2,2,6,6-tetramethyl-3,5-heptanedione (enol) adsorbed on bare Ru(0001), coverage 0.63 per nm², intact
functional: vdW-DF2
shortest bond from adsorbate C to surface Ru: 2.22 Å